{"compound": "ordered Bi2Se1.5Te1.5", "system": "2D slab", "method": "PBE", "mean distance to the nearest neighbour [Å]": 2.981, "height between the outermost atoms [Å]": 7.441, "lattice constant a [Å]": 4.310, "lattice constant b [Å]": 7.467, "mean distance from the Se site to its first shell of neighbours [Å]": 3.018}
{"compound": "ordered TiSi0.75Ge0.25", "space_group": "Fmmm", "system": "+2.4% uniaxial strain along [001], other dimensions held", "method": "r2SCAN", "mean distance to the nearest neighbour [Å]": 2.630, "shortest distance from Ge to its first shell of neighbours [Å]": 2.630, "longest distance from Ge to its first shell of neighbours [Å]": 2.904}
{"compound": "molybdenum", "system": "+2.4% uniaxial strain along [111], other dimensions held", "method": "PBEsol", "mean distance to the nearest neighbour [Å]": 2.716, "shortest distance from Mo to its first shell of neighbours [Å]": 2.716, "longest distance from Mo to its first shell of neighbours [Å]": 2.774}
{"compound": "aluminium tantalate", "space_group": "Cmc2_1", "system": "on the lattice of ScTaO4", "method": "PBEsol", "mean distance to the nearest neighbour [Å]": 1.852, "mean distance from the Al site to its 7 nearest neighbours [Å]": 2.267}
{"compound": "TiAs", "space_group": "Fm-3m", "system": "on the lattice of ZrAs", "method": "PBEsol", "mean distance to the nearest neighbour [Å]": 2.703, "mean distance from the Ti site to its 6 nearest neighbours [Å]": 2.703}
{"compound": "γ-gallium(II) selenide", "system": "+3% biaxial strain in the (0001) plane, other dimensions held", "method": "PBE+D3(BJ)", "mean distance to the nearest neighbour [Å]": 2.485, "shortest distance from Ga to its first shell of neighbours [Å]": 2.457, "longest distance from Ga to its first shell of neighbours [Å]": 2.513}
{"compound": "LiScS2", "space_group": "P3m1", "system": "+2% biaxial strain in the (0001) plane, other dimensions held", "method": "PBE+D3(BJ)", "mean distance to the nearest neighbour [Å]": 2.409, "shortest distance from Sc to its first shell of neighbours [Å]": 2.312, "longest distance from Sc to its first shell of neighbours [Å]": 2.815}
{"compound": "In6S2Se3Te4", "space_group": "Cm", "system": "on the lattice of Sb6S2Se3Te4", "method": "PBE+D3(BJ)", "mean distance to the nearest neighbour [Å]": 2.666, "mean distance from the In site to its 6 nearest neighbours [Å]": 2.921}
{"compound": "BaCaTi2O6", "space_group": "P4/mmm", "system": "+5.4% shear strain between [110] and [001]", "method": "PBE", "mean distance to the nearest neighbour [Å]": 2.077, "shortest distance from Ti to its first shell of neighbours [Å]": 1.894, "longest distance from Ti to its first shell of neighbours [Å]": 2.064}
{"compound": "CoCO3", "space_group": "R-3c", "system": "on the lattice of MnCO3", "method": "PBE", "mean distance to the nearest neighbour [Å]": 1.483, "mean distance from the Co site to its 6 nearest neighbours [Å]": 2.204}
{"compound": "GaAlO3", "space_group": "Cm", "system": "+1% biaxial strain in the (001) plane, other dimensions held", "method": "PBE", "mean distance to the nearest neighbour [Å]": 1.851, "shortest distance from O to its first shell of neighbours [Å]": 1.795, "longest distance from O to its first shell of neighbours [Å]": 2.130}
{"compound": "Pt2Ni6GeSi7", "space_group": "Pm", "system": "-3% biaxial strain in the (001) plane, other dimensions held", "method": "PBE", "mean distance to the nearest neighbour [Å]": 2.291, "shortest distance from Ge to its first shell of neighbours [Å]": 2.349, "longest distance from Ge to its first shell of neighbours [Å]": 2.743}
{"compound": "GST-124", "system": "2D slab", "method": "PBEsol", "mean distance to the nearest neighbour [Å]": 2.945, "height between the outermost atoms [Å]": 10.91, "lattice constant a [Å]": 4.184, "mean distance from the Sb site to its 6 nearest neighbours [Å]": 3.054}
{"compound": "ordered Si0.5Ge0.5", "space_group": "Pm", "system": "-3% uniaxial strain along [001], other dimensions held", "method": "PBEsol", "mean distance to the nearest neighbour [Å]": 2.358, "shortest distance from Si to its first shell of neighbours [Å]": 2.335, "longest distance from Si to its first shell of neighbours [Å]": 2.401}
{"compound": "WMo3Se2Te6", "space_group": "Imm2", "system": "+1.5% shear strain between [001] and [100]", "method": "rVV10", "mean distance to the nearest neighbour [Å]": 2.699, "shortest distance from W to its first shell of neighbours [Å]": 2.752, "longest distance from W to its first shell of neighbours [Å]": 2.763}
{"compound": "SrSnMoO6", "space_group": "P312", "system": "on the lattice of CaSnMoO6", "method": "PBEsol", "mean distance to the nearest neighbour [Å]": 1.987, "mean distance from the Sr site to its 6 nearest neighbours [Å]": 2.450}
{"compound": "kieserite-type H2FeSO5", "system": "+2.25% shear strain between [100] and [010]", "method": "r2SCAN", "remark": "not the ground state", "mean distance to the nearest neighbour [Å]": 1.375, "shortest distance from O to its first shell of neighbours [Å]": 0.986, "longest distance from O to its first shell of neighbours [Å]": 1.770}
{"compound": "TaNbSi2", "space_group": "R-3m", "system": "on the lattice of TaMoSi2", "method": "r2SCAN", "mean distance to the nearest neighbour [Å]": 2.530, "mean distance from the Nb site to its 6 nearest neighbours [Å]": 2.532}
{"compound": "In2TiMoO6", "space_group": "P4/mmm", "system": "on the lattice of Li2TiMoO6", "method": "PBE", "mean distance to the nearest neighbour [Å]": 2.064, "mean distance from the In site to its 4 nearest neighbours [Å]": 2.621}
{"compound": "IrPtO4", "space_group": "Cmmm", "system": "+2% uniaxial strain along [100], other dimensions held", "method": "PBE", "mean distance to the nearest neighbour [Å]": 2.005, "shortest distance from O to its first shell of neighbours [Å]": 1.977, "longest distance from O to its first shell of neighbours [Å]": 2.040}
{"compound": "Ti2Ni2Cu2Al9", "space_group": "P3m1", "system": "+2.25% shear strain between [0001] and [11-20]", "method": "PBEsol", "mean distance to the nearest neighbour [Å]": 2.482, "shortest distance from Cu to its first shell of neighbours [Å]": 2.412, "longest distance from Cu to its first shell of neighbours [Å]": 3.120}
{"compound": "InGaZnO4", "space_group": "R3m", "system": "+2.25% shear strain between [0001] and [1-100]", "method": "PBEsol", "mean distance to the nearest neighbour [Å]": 1.984, "shortest distance from Ga to its first shell of neighbours [Å]": 1.915, "longest distance from Ga to its first shell of neighbours [Å]": 1.974}
{"compound": "ordered Ta0.25Nb0.75C", "space_group": "P3m1", "system": "on the lattice of TaNb3N4", "method": "PBEsol", "mean distance to the nearest neighbour [Å]": 2.038, "mean distance from the C site to its 4 nearest neighbours [Å]": 2.047}
{"compound": "Ti4CN3", "space_group": "C2/m", "system": "+2.4% biaxial strain in the (001) plane, other dimensions held", "method": "PBEsol", "mean distance to the nearest neighbour [Å]": 2.118, "shortest distance from N to its first shell of neighbours [Å]": 2.120, "longest distance from N to its first shell of neighbours [Å]": 2.183}
{"compound": "SnGe2SeTe2", "space_group": "P3m1", "system": "+1.5% biaxial strain in the (0001) plane, other dimensions held", "method": "PBEsol", "mean distance to the nearest neighbour [Å]": 2.859, "shortest distance from Te to its first shell of neighbours [Å]": 2.860, "longest distance from Te to its first shell of neighbours [Å]": 3.139}
{"compound": "Ru5Ni3", "space_group": "Pmm2", "system": "-3.6% biaxial strain in the (001) plane, other dimensions held", "method": "PBEsol", "mean distance to the nearest neighbour [Å]": 2.479, "shortest distance from Ni to its first shell of neighbours [Å]": 2.471, "longest distance from Ni to its first shell of neighbours [Å]": 2.636}
{"compound": "SnGeSb4Te8", "space_group": "C2/m", "system": "-2.4% biaxial strain in the (100) plane, other dimensions held", "method": "PBE", "mean distance to the nearest neighbour [Å]": 2.962, "shortest distance from Te to its first shell of neighbours [Å]": 2.934, "longest distance from Te to its first shell of neighbours [Å]": 3.298}
{"compound": "Ba3ZrSn2O9", "space_group": "P4/mmm", "system": "+1% uniaxial strain along [001], other dimensions held", "method": "PBEsol", "mean distance to the nearest neighbour [Å]": 2.250, "shortest distance from Sn to its first shell of neighbours [Å]": 2.075, "longest distance from Sn to its first shell of neighbours [Å]": 2.081}
{"compound": "HgCd3S3Se", "space_group": "P3m1", "system": "on the lattice of HgZn3S3Se", "method": "PBE", "mean distance to the nearest neighbour [Å]": 2.428, "mean distance from the Cd site to its 4 nearest neighbours [Å]": 2.429}
{"compound": "Ag5NiSn2", "space_group": "Pmm2", "system": "+2.4% uniaxial strain along [001], other dimensions held", "method": "LDA", "mean distance to the nearest neighbour [Å]": 2.767, "shortest distance from Sn to its first shell of neighbours [Å]": 2.686, "longest distance from Sn to its first shell of neighbours [Å]": 3.090}
{"compound": "cubic cerium(IV) oxide", "system": "+1% biaxial strain in the (001) plane, other dimensions held", "method": "PBEsol", "mean distance to the nearest neighbour [Å]": 2.353, "shortest distance from O to its first shell of neighbours [Å]": 2.353, "longest distance from O to its first shell of neighbours [Å]": 2.353}
{"compound": "SrLaCuO4", "space_group": "Cmmm", "system": "-2.4% biaxial strain in the (001) plane, other dimensions held", "method": "r2SCAN", "mean distance to the nearest neighbour [Å]": 2.072, "shortest distance from La to its first shell of neighbours [Å]": 2.307, "longest distance from La to its first shell of neighbours [Å]": 2.716}